Calculated properties

DFT-r2SCAN predicts that Pd2Sc2O7 (Fd-3m) (at 600 K) has a frequency at 50% cumulative lattice thermal conductivity for 100 nm grains of 87 cm⁻¹ and a frequency at 90% cumulative lattice thermal conductivity for 100 nm grains of 265 cm⁻¹.
r²SCAN+rVV10 predicts that hexagonal Ba$_{7}$Br$_{2}$Cl$_{12}$ (P$\bar{6}$) (at a temperature of 300 K) has a frequency at 50% cumulative lattice thermal conductivity for 100 nm grains of 29 cm⁻¹ and a frequency at 90% cumulative lattice thermal conductivity for 100 nm grains of 117 cm⁻¹.
DFT-r2SCAN predicts that Y(SeO3)F (P21/c) (at 300 K) has a frequency at 50% cumulative lattice thermal conductivity for 100 nm grains of 63 cm⁻¹ and a frequency at 90% cumulative lattice thermal conductivity for 100 nm grains of 215 cm⁻¹.
r²SCAN+rVV10 gives ZrTeSeS (P21/m) (at 300 K) a frequency at 50% cumulative lattice thermal conductivity for 100 nm grains of 53 cm⁻¹ and a frequency at 90% cumulative lattice thermal conductivity for 100 nm grains of 119 cm⁻¹.